At the r2SCAN level, a Pt interstitial in zinc blende BP [F-43m, no. 216] shows a shortest Pt–B bond length, q = +2 of 1.96 Å, a shortest Pt–B bond length, q = +1 of 2.00 Å and a shortest Pt–B bond length, q = 0 of 2.01 Å.